[PBE0-D3(BJ)] the gas-phase reaction GaMe2(SiMe3) → GaMe2 + SiMe3: interatomic distance from gallium to the silicon atom of the leaving ligand in the reactant = 2.415 Å, total Mayer-Wiberg bond order to the leaving ligand = 0.90, relaxed bond stiffness (inverse compliance) of the bond being cleaved = 130 N/m, sum of Bader atomic charges over the leaving ligand in the reactant = -0.06 e, ΔE_elec for dissociation into unrelaxed fragments = 284 kJ/mol
[PBE0-D3(BJ)] gas-phase reaction Ga(SiH3)3 → Ga(SiH3)2 + SiH3: interatomic distance from gallium to the silicon atom of the leaving ligand in the reactant = 2.408 Å, total Mayer-Wiberg bond order to the leaving ligand = 0.98, relaxed bond stiffness (inverse compliance) of the bond being cleaved = 130 N/m, sum of Bader atomic charges over the leaving ligand in the reactant = -0.11 e, ΔE_elec for dissociation into unrelaxed fragments = 279 kJ/mol